Computed values

crystal; space group; case; theory; remark; result
HfWTi2O8; Pmm2; In substituting for Ti (site 1 of 2), 1 in 4; DFT (r2SCAN); doubtful: the cells may differ in a second way, such as a distortion that only some of them made, so their differences needn't come from the stated change; D(E) averaged from about 0.4 eV below to about 0.4 eV above EF 0.098 states/eV per atom
PbSiGe2; #115; antimony-on-silicon substitution (SbSi), 1 out of 8; DFT-PBE; -; D(E) averaged from about 0.4 eV below to about 0.4 eV above EF 0.158 states/eV per atom
ZrTa7C8; I4/mmm; neutral Ta vacancy (site 3 of 3), 32-atom cell; DFT-PBEsol; -; D(E) averaged from about 0.4 eV below to about 0.4 eV above EF 0.256 states/eV per atom
Zr5TiN6; #47; -; DFT (r2SCAN); -; D(E) averaged from about 0.4 eV below to about 0.4 eV above EF 0.350 states/eV per atom
Mg4P2Se; P4/mmm; -; r2SCAN+rVV10; -; D(E) averaged from about 0.4 eV below to about 0.4 eV above EF 0.361 states/eV per atom
HfZr2In3C6; #6; -; rev-vdW-DF2; -; D(E) averaged from about 0.4 eV below to about 0.4 eV above EF 0.451 states/eV per atom
ordered AuAl1.25Ga0.75; #215; neutral gallium on the gold site (GaAu), 24-atom supercell; DFT-PBE; -; D(E) averaged from about 0.4 eV below to about 0.4 eV above EF 0.299 states/eV per atom
MoNbSe4; P-6m2; Cr substituting for Mo, 1 in 4; DFT-PBE; doubtful; D(E) averaged from about 0.4 eV below to about 0.4 eV above EF 0.409 states/eV per atom
NbWS3Se; #156; neutral vacant sulfur site (VS) (site 1 of 3), 24-atom supercell; vdW-DF; doubtful; D(E) averaged from about 0.4 eV below to about 0.4 eV above EF 0.430 states/eV per atom
BaSrTiNbO6; #216; -; DFT-PBE; -; "D(E) averaged from about 0.4 eV below to about 0.4 eV above EF 0.221 states/eV per atom; energy of mixing ΔE_mix (reference states: Sr2TiNbO6 and Ba2TiNbO6, both in space group I4/m) 6.642 meV per atom"
TlPb; #166; -; DFT-PBE; -; D(E) averaged from about 0.4 eV below to about 0.4 eV above EF 0.449 states/eV per atom
ordered W0.5Mo0.5N; #194; carbon-on-nitrogen substitution (CN), 1 out of 16; DFT (LDA); -; D(E) averaged from about 0.4 eV below to about 0.4 eV above EF 0.371 states/eV per atom
Cr2WMoN4; P3m1; -; DFT-PBE; -; D(E) averaged from about 0.4 eV below to about 0.4 eV above EF 0.595 states/eV per atom
CuS2; #205; neutral vacant copper site (VCu), 24-atom supercell; DFT-PBEsol; -; D(E) averaged from about 0.4 eV below to about 0.4 eV above EF 0.510 states/eV per atom
ZrTiN; #31; neutral vacant titanium site (VTi), 24-atom supercell; r2SCAN+rVV10; -; D(E) averaged from about 0.4 eV below to about 0.4 eV above EF 0.571 states/eV per atom
HfTaCr4N6; #156; neutral hafnium on the tantalum site (HfTa), 48-atom supercell; DFT (r2SCAN); not the ground state; "D(E) averaged from about 0.4 eV below to about 0.4 eV above EF 0.359 states/eV per atom; near-EF spin polarization 23.63 %; total magnetic moment per cell 35.78 μB; maximum atom-resolved spin moment 2.080 μB"